Computed values

A 2D sheet of MnTiS4 [P2/m] (2 layers) was studied in HSE06 (remark: doubtful: the gap is so narrow that the bands may be crossed or inverted), where its theoretical energy band gap equals 0.12 eV.
PdPt5Te12 [C2/m] was studied in r2SCAN-L, where its average DOS within approximately ±0.4 eV of the Fermi level equals 0.364 states/eV per atom.
CuLaBaO4 [Fmm2] was studied in r2SCAN, where its average DOS within approximately ±0.4 eV of the Fermi level equals 0.262 states/eV per atom.
Within HSE06, Al-site Ga (site 1 of 2) in Al3Cu [I4/mmm] (1 in 24) is found to have a substitution energy of 0.04 eV.